* Na4OI2 (I4/mmm): r2SCAN formation energy -1.5 eV per atom
* TlTiSbO₆ (P312, No. 149): r2SCAN net magnetic moment 0.0 μB per atom
* Na2W2O7 (Cmce): HSE06 theoretical least direct gap 5.46 eV
* HoCu3Cl6 (P31m): r2SCAN (remark: 4f moments left out) net magnetic moment 0.0 μB per atom